First-principles data

Within hybrid DFT (HSE06), TbNi2P2 [I4/mmm, tetragonal] is found to have a near-Fermi-level density of states (DOS, window half-width ≈ 0.2 eV) of 0.208 states/eV per atom, a DOS spin polarization near EF of 4.05 % and a maximum local spin moment of 6.048 μ_B.